We ran ωB97M-V//PBE0-D3(BJ) on the gas-phase reaction SiClI3 → SiClI + I2 (remark: not checked against measurements) and found that its reaction enthalpy at 298 K is 271.8 kJ/mol.
We ran r2SCAN+rVV10 on the reaction SnCl4 → SnCl3* + Cl* (opening one of the surface's Si-Si bonds) on Si(110) slab with one H adsorbed on each Si atom of the top layer (lateral cell area: 1.25 nm²) (remark: not checked against measurements) and found that its reaction energy to the adsorbed products, relative to the separated reactants is 0.43 eV.